Computed values

Si dangling-bond trap with three C back-bonds near the nitridated SiO₂/4H-SiC interface on the polar faces, 0.7 Å into the 4H-SiC from interface 1, the Si face, (0001), of 4H-SiC against nitrided SiO2, total charge 0, reaction: Si-H + H′2 → Si-H′ + HH′ / DFT-r2SCAN (remark: one path at one site in one model; the same calculation in HSE06 missed its lab check) / initial-state energy relative to the isolated neutral passivated site and gas-phase H₂ 0.29 eV / ΔE_TS relative to a lone neutral passivated DB and H₂ gas 2.72 eV / energy of the reaction end point, taking the isolated charge-neutral passivated site plus H₂(g) as zero 0.29 eV
Si dangling bond (two Si and one O back bonds) near the interface of HfO₂ on Si(001) with a SiO₂ interlayer, 0.6 Å into the Si from interface 1, the upper (001) face of Si against SiO2, total charge 0, reaction: Si-H + H′2 → Si-H′ + HH′ / RPBE (remark: one path at one site in one model; the same calculation in HSE06 missed its lab check) / initial-state energy relative to the isolated neutral passivated site and gas-phase H₂ 0.86 eV / energy of the reaction end point, taking the isolated charge-neutral passivated site plus H₂(g) as zero 0.34 eV
two-Si-backed N dangling-bond trap near Si₃N₄ on polar-face GaN, 2.4 Å into the amorphous Si3N4 from interface 2, the N face, (000-1), of GaN against Si3N4, total charge 0, reaction: N-H + H′2 → N-H′ + HH′ / r2SCAN+rVV10 (remark: one path at one site in one model; an end point may not be fully relaxed; the path dips below its start; not checked against measurements) / initial-state energy relative to the isolated neutral passivated site and gas-phase H₂ 0.26 eV
Si dangling bond (back-bonded to two Ge and one O) near the HfO₂/SiO₂/Si₀.₇₅Ge₀.₂₅(001) interface with Si₀.₇₅Ge₀.₂₅ strained to Si, 0.4 Å into the Si0.75Ge0.25 from interface 4, the lower (001) face of Si0.75Ge0.25 against SiO2, total charge 0, reaction: Si-H + H′2 → Si-H′ + HH′ / RPBE (remark: one path at one site in one model; the reactants have a lower arrangement; the same calculation in HSE06 missed its lab check) / initial-state energy relative to the isolated neutral passivated site and gas-phase H₂ 0.81 eV